First-principles data

Q: What does r2SCAN give for a neutral interstitial H atom in monoclinic F4 K2 O2 Ru1 in C2/m, #12 (periodic cell with 36 atoms)?
A: The net spin moment of the cell is 1 μB and the largest spin moment on one atom is 0.472 μB.

Task: estimate the vdW-DF result for trigonal Ag7 Au2 in P3̄1m, #162 (remark: doubtful: it includes the strain energy of another functional's geometry).
Answer: energy of formation 0.0 eV per atom

Task: estimate the HSEsol result for tetragonal Ag1 Au2 In1 Sb2 in P4̄m2, #115.
Answer: density of states within about 0.4 eV of the Fermi level 0.307 states/eV per atom

Q: What does PBEsol give for Mg2GaAl2 in P2/m?
A: The lattice constant a is 4.544 Å, the lattice constant b is 2.952 Å, the lattice constant c is 7.267 Å, the density is 3.079 g/cm³, the mean distance to the nearest neighbour is 2.803 Å and the β of the conventional cell is 107.6 °.

Task: estimate the LDA result for a neutral Be monovacancy in B2 BeTi (64-atom cell, Be-rich growth conditions) (remark: doubtful: it includes the strain energy of another functional's geometry).
Answer: defect formation energy 1.8 eV

Q: What does LAK give for HfSn2SiO8 in Immm?
A: The volume is 11 Å³ per atom.

Q: What does PBEsol give for the monoclinic Fe1 Ga1 Sc4 (010) surface in C2/c, #15 (11.5 Å thin film)?
A: The surface energy is 1.0 J/m².

Task: estimate the PBEsol result for the orthorhombic Si3 Ti2 V1 (010) surface in Amm2, #38 (9.3 Å thin film).
Answer: surface energy 2.3 J/m²

Q: What does r2SCAN give for the orthorhombic As2 Ga3 In2 Sb3 (100) surface in Imm2, #44 (6.5 Å thin film)?
A: The mean distance to the nearest neighbour is 2.609 Å, the distance between the film's outermost nuclei is 5.084 Å and the shortest distance between two atoms is 2.446 Å.

Task: estimate the PBEsol+D3 result for Si substituting for O (5-fold site) in Cd2SnO4 in Pbam (1 in 16) (remark: doubtful: the moment doesn't fit the electron count, so bands are partly filled on this k-mesh).
Answer: net spin moment of the cell 1.517 μB and largest spin moment on one atom 0.501 μB

Q: What does PET-OMat-S (machine-learned potential) give for the cubic Pt3 Yb1 (111) surface in Pm3̄m, #221 (7.0 Å thin film)?
A: The surface energy is 1.5 J/m².

Task: estimate the r2SCAN result for triclinic Pt7 S8 Sb1 in P1, #1 (widely separated impurity pair).
Answer: shortest distance between the two Sb atoms 3.414 Å

Q: What does r2SCAN give for CaRu2Ga3 in Cmcm?
A: The energy of formation is -0.4 eV per atom.

Q: What does r2SCAN give for a substitutional Ba impurity at the Sr site in orthorhombic strontium dioxide (SrO₂) in Cmcm, #63 (dopant: Ba, 12.5%)?
A: The computed widest gap near the Fermi level is 2.964 eV and the computed gap between filled and empty levels is 2.964 eV.

Q: What does HSE06+D3(BJ) give for monoclinic Nb2 S2 Se1 Te1 in Pm, #6?
A: The density of states within about 0.4 eV of the Fermi level is 0.578 states/eV per atom.

Task: estimate the LDA result for a neutral Ga-on-Sb antisite in GaSb in P42/mnm (32-atom cell, Ga-rich) (remark: doubtful: it includes the strain energy of another functional's geometry).
Answer: defect formation energy 1.0 eV